{"formula": "Ta3VCr7Al", "sg": "P3m1", "xc": "DFT (LDA)", "average DOS within approximately ±0.4 eV of the Fermi level [states/eV per atom]": 0.882}
{"formula": "Hf4PtSe6Te4", "sg": "P3m1", "case": "neutral Pt(Se) defect (site 4 of 6), 45-atom cell", "xc": "r2SCAN+SOC", "average DOS within approximately ±0.4 eV of the Fermi level [states/eV per atom]": 0.162}
{"formula": "Pd6CuIn5", "sg": "C2/m", "xc": "DFT-r2SCAN", "average DOS within approximately ±0.4 eV of the Fermi level [states/eV per atom]": 0.358}
{"formula": "TaTi3V4Si4", "sg": "I4mm", "xc": "DFT-PBEsol", "average DOS within approximately ±0.4 eV of the Fermi level [states/eV per atom]": 0.536}
{"formula": "TaV3Co2", "sg": "Fmm2", "xc": "DFT-PBEsol", "average DOS within approximately ±0.4 eV of the Fermi level [states/eV per atom]": 1.129, "maximum zone-centre phonon frequency ω_max of the modelled cell [1/cm]": 373.8, "formation energy referenced to the I4/mcm phases of Ta2Co and V2Co [meV atom⁻¹]": 28.14}
{"formula": "ZrSnS2Te2", "sg": "P3m1", "case": "Ga substituting for Sn (next to 6 S), 1 in 8", "xc": "rVV10", "average DOS within approximately ±0.4 eV of the Fermi level [states/eV per atom]": 0.407}
{"formula": "Nb4Mn4Ni4AlGa3", "sg": "P-43m", "xc": "r2SCAN-L", "average DOS within approximately ±0.4 eV of the Fermi level [states/eV per atom]": 0.819}
{"formula": "Fe2RhAu", "sg": "P4/mmm", "case": "Cu(Au) defect, 1 in 8", "xc": "vdW-DF2", "average DOS within approximately ±0.4 eV of the Fermi level [states/eV per atom]": 0.922, "spin polarization P close to the Fermi level [%]": -32.52, "net spin magnetisation per cell [μB]": 50.97, "maximum local spin moment [μB]": 2.775}
{"formula": "Sr2RhAuN", "sg": "P4/mmm", "case": "O(N) defect, 1 in 6", "xc": "v2-sregTM", "average DOS within approximately ±0.4 eV of the Fermi level [states/eV per atom]": 0.396}
{"formula": "YNiP2", "sg": "I-4m2", "case": "As substituting for P, 1 in 18", "xc": "DFT-PBEsol", "average DOS within approximately ±0.4 eV of the Fermi level [states/eV per atom]": 0.330}
{"formula": "Ca5Ag", "sg": "C2/m", "case": "neutral V(Ca) defect (10-fold site), 36-atom cell", "xc": "optPBE-vdW", "average DOS within approximately ±0.4 eV of the Fermi level [states/eV per atom]": 1.132}
{"formula": "Ca4Ag3Bi8", "sg": "P-4m2", "case": "neutral Bi(Ag) defect (site 2 of 3), 30-atom cell", "xc": "DFT-PBEsol", "average DOS within approximately ±0.4 eV of the Fermi level [states/eV per atom]": 0.537}